Fluorine on the oxygen site adjacent to yttrium on the hafnium site in HfZrO<sub>4</sub> (HZO) (space group Pc) (polar orthorhombic phase, Hf and Zr in alternate (001) planes, charge +1, spin 1/2, on the O site with 2 Hf and 1 Zr at a mean 2.11 Å, about C1 symmetry, nucleus: Zr with 7 O at 2.05 to 2.24 Å, 2.17 Å from the atom with the most spin) was studied in r²SCAN on HSE06 geometries (remark: a lower, rearranged state exists), where its C<sub>Q</sub>(⁹¹Zr) equals 31.7 MHz and its integrated spin magnetization in the atom's Voronoi volume equals -0.018 electrons.